{"compound": "Pd5Ni4", "space_group": "Immm", "system": "Cu dopant on a Ni site, 25% Cu substitution", "method": "WC", "density of states within about 0.4 eV of the Fermi level [states/eV per atom]": 1.403, "spin polarisation near the Fermi level [%]": -47.33, "net spin moment of the cell [μB]": 3.494, "largest spin moment on one atom [μB]": 0.820}
{"compound": "NbW4Mo", "space_group": "P3m1", "system": "neutral vacancy on the W sublattice (next to 3 Mo, 2 Nb and 3 W), cell size N_atoms = 36", "method": "r2SCAN meta-GGA", "density of states within about 0.4 eV of the Fermi level [states/eV per atom]": 0.481}